We ran DFT (PBEsol) on substitutional Ce in Nb in No. 229 (1 out of 32) and found that its density of states within about 0.4 eV of the Fermi level is 1.372 states/eV per atom. When Si2GeSn in Ama2 is calculated with DFT (r2SCAN), the volume is 24 Å³/atom. When a Sn atom occupying an Al lattice site (site 1 of 2) in Al4C6Hf2Zr in No. 166 (1 out of 16) is calculated with hybrid DFT (HSE06), the substitution energy is 1.9 eV. We ran r2SCAN+SOC on a Mg atom occupying a Sc lattice site (14-fold site) in Ru4Sc3V in No. 123 (1 out of 12) and found that its density of states within about 0.4 eV of the Fermi level is 0.592 states/eV per atom.